Calculated properties

Compound; Space group; System; Functional; Remark; Result
InAl3P4; P-43m; Na on Al's site, an ordered alloy; r²SCAN with HSE06 band edges + a polaron self-interaction correction; "a charge may not be stable; the host's gap may be too narrow"; "transition level above valence band (-1/-2) 1.18 eV; transition level below conduction band (-1/-2) 1.22 eV"
Ga vacancy near the Al2SiO5/GaN(0001) interface; -; 0.8 Å into the GaN from interface 1, the Ga face, (0001), of GaN against Al2SiO5, at a site bonded to 3 N + 1 O; HSE06; "one site in one model; the defect moves or rebonds away from this site; this method missed its lab check"; isotropic N-14 hyperfine coupling of the atom with the most spin (charge state +4) 36.1 MHz
A-type lanthana; -; tin replacing lanthanum, net spin 0 μB at charge +1 and 1 μB at charge 0, in a metastable form at charge 0; DD-r²SCAN; one charge is never the lowest (negative U); "mass-weighted displacement ΔQ between the charge states (+1/0) 7.43 amu^½ Å; largest displacement of an atom between the charge states (+1/0) 0.72 Å"
amorphous ternary oxide containing indium and zinc in a mole ratio of 5 to 1; -; In atom (bonded to 6 O at 2.11 to 2.54 Å), defect-free, quenched sample 5; r²SCAN with semicore states; "such values missed their lab check, which had only other elements; a learned potential made the glass"; quadrupole coupling C_Q of ¹¹⁵In -269 MHz
bare Si0.5Ge0.5(100) in the p(2×2) buckled-dimer reconstruction; -; "C atom (in C8H13Pt; bonded to H, 2 C and Pt) of reacted Pt(MeCp)Me3 (split into C8H13Pt (on Ge and Si) and CH3 (on Si)), coverage 0.82 per nm²"; PBEsol ΔSCF on r²SCAN+rVV10 geometries; "not checked against measurements; one random arrangement of the alloy; other products may be lower; less sure, as electrons probably drifted into a level that the hole pulls down"; core-level C 1s binding-energy shift (relative to C bonded to H, 2 C and Pt in gaseous Pt(MeCp)Me3, C-C 1.43 Å, C-Pt 2.33 Å) -0.82 eV
amorphous Ga-Zn oxide (Ga:Zn = 2:1); -; "Ga atom (bonded to 4 O; to 5 O without the defect; 2.61 Å from the defect) at interstitial H (charge -1; as H on metal; nearest metals Ga at 1.5 Å, Ga at 2.6 Å, Ga at 2.8 Å, Ga at 3.1 Å and Zn at 3.1 Å)"; HSE06 on r²SCAN geometries; "such values missed their lab check; a learned potential made the glass; usually not the lowest form at this charge; includes a lasting rearrangement of the glass"; quadrupole coupling C_Q of ⁷¹Ga -18.0 MHz
Si3H8* dissociation to SiH3SiHSiH3* and H* on the Co/Si-terminated CoSi(100) surface at a preadsorbed Cl coverage of 8.5 nm⁻²; -; 1.17 nm² cell; r²SCAN+rVV10//rev-vdW-DF2; "not checked against measurements; the surface itself rearranges; it may split as it lands; the layer rearranges into a higher form than its reference, and a lower one may exist; the slab's lower magnetic state isn't used"; reaction energy (each species adsorbed separately) -0.01 eV
a 4-atom Mn cluster on Cu(100); -; lowest form found, unreacted with the surface; RPBE; the same calculation in r2SCAN+rVV10 missed its lab check; "binding energy per atom against isolated adatoms (positive if bound) 0.35 eV; energy to detach one atom as an isolated adatom 0.62 eV; binding energy per atom against free atoms (positive if bound) 2.50 eV; energy to split into adsorbed clusters of 2 and 2 atoms 0.65 eV"